First-principles data

Q: What does r²SCAN+rVV10 give for the trigonal MgAl2C2(10-11)/monoclinic BiVO4(11-1) interface?
A: The work of separation per unit area is 1.38 J/m^2, the minimum distance across the interface d_min is 1.81 angstrom and the interfacial dipole is -0.321 eV.

Q: What does r²SCAN+rVV10 give for Amm2 BaTiO3(010) on Pca21 HfO2(110)?
A: The work of separation per unit area is 1.90 J/m^2, the minimum distance across the interface d_min is 1.83 angstrom and the interfacial dipole is -0.0824 eV.

Q: What does r²SCAN+rVV10 give for Fm-3m NaI(100) on I-42d CuPN2(101)?
A: The work of separation per unit area is 0.890 J/m^2, the minimum distance across the interface d_min is 2.39 angstrom and the interfacial dipole is -0.0124 eV.

Q: What does r²SCAN+rVV10 give for the hexagonal MoSe2(0001)/4H-CdBr2(0001) [4H polytype] interface?
A: The work of separation per unit area is 0.223 J/m^2, the minimum distance across the interface d_min is 3.62 angstrom and the interfacial dipole is 0.0553 eV.